DFT results

Formula, Symmetry, Theory, Result
Na2C2, I41/acd, r2SCAN shifted to the HSE06 gap, static index of refraction (electronic only) 1.63; ion-clamped dielectric constant 2.64; index of refraction at 589 nm 1.66; optical birefringence (λ → ∞) 0.107; birefringence (λ = 589 nm) 0.116; V_d 29
BaPt2SnBi, P2_1/m, r2SCAN+rVV10, interband imaginary permittivity ε″ at 0.5 eV 39; interband imaginary permittivity ε″ at 0.75 eV 31; interband imaginary permittivity ε″ at 1 eV 25; interband imaginary permittivity ε″ at 1.25 eV 21; interband imaginary permittivity ε″ at 1.5 eV 21; interband imaginary permittivity ε″ at 2 eV 12